First-principles data

[B(H2PO4)2(OH)(H2O)](aq), tetrahedral, singlet, ligand bound by 2 phosphoryl O, protonated at phosphoryl O ×4; ligand, in any protonation state: phosphate | ωB97M-V/SMD//B3LYP-D4 with no outer waters | lowest Wiberg bond order from B to the ligand's phosphoryl O: 0.74 | highest Wiberg bond order from B to the ligand's phosphoryl O: 0.75 | Wiberg bond order from B to hydroxide: 0.91 | Wiberg bond order from B to water: 0.59